First-principles data

optB88-vdW run on gold (Fm-3m) finished: density of states within about 0.4 eV of the Fermi energy = 0.318 states/eV per atom
DFT (PBE) run on Ru3Ir (Pm-3m) finished: density of states within about 0.4 eV of the Fermi energy = 1.033 states/eV per atom, ΔE_mix vs. Fm-3m Ir and Fm-3m Ru = -66.41 meV per atom
DFT (PBE) run on cubic cobalt diselenide, at the lattice parameters of RuSe2 finished: density of states within about 0.4 eV of the Fermi energy = 0.480 states/eV per atom, near-E_F spin polarization = 39.76 %, largest on-site spin moment = 0.937 Bohr magnetons
DFT (PBEsol) run on beta-Zr (Im-3m) finished: density of states within about 0.4 eV of the Fermi energy = 1.745 states/eV per atom, elastic constant C11 = 88.34 GPa, elastic constant C12 = 95.31 GPa, elastic constant C44 = 31.20 GPa, Γ-point frequency of the computational cell's topmost phonon branch = 179.0 cm⁻¹
RPBE run on B2 IrAl (remark: doubtful) finished: density of states within about 0.4 eV of the Fermi energy = 0.287 states/eV per atom
DFT (PBEsol) run on Ta (Im-3m) finished: density of states within about 0.4 eV of the Fermi energy = 1.272 states/eV per atom, Drude ħω_p (rms average over x, y and z) = 9.107 eV, ρ × λ (directional average) = 4.130 10⁻¹⁶ Ω m²; vs experimental value: plasma energy 6.2 eV
DFT (PBE) run on Sn7Si (P-43m) finished: density of states within about 0.4 eV of the Fermi energy = 0.095 states/eV per atom, ΔE_mix vs. Fd-3m Sn and Fd-3m Si = 59.58 meV per atom
r²SCAN+rVV10 run on L10 PdAu (P4/mmm) (remark: doubtful) finished: density of states within about 0.4 eV of the Fermi energy = 0.651 states/eV per atom
DFT (PBEsol) run on Ir3Pd (Pm-3m) finished: density of states within about 0.4 eV of the Fermi energy = 1.416 states/eV per atom, G_H = 161.1 GPa, isotropic Young's modulus in the Voigt–Reuss–Hill (VRH) scheme = 417.2 GPa, Γ-point frequency of the computational cell's topmost phonon branch = 216.8 cm⁻¹, ΔE_mix vs. Fm-3m Pd and Fm-3m Ir = 171.6 meV per atom, polycrystalline Poisson's ratio ν (Hill average) = 0.295
rev-vdW-DF2 run on rock salt niobium carbide (Fm-3m) finished: density of states within about 0.4 eV of the Fermi energy = 0.369 states/eV per atom
DFT (PBE) run on tungsten (Im-3m) finished: density of states within about 0.4 eV of the Fermi energy = 0.468 states/eV per atom
r²SCAN+D4 run on MgBe (Pmma) finished: density of states within about 0.4 eV of the Fermi energy = 0.220 states/eV per atom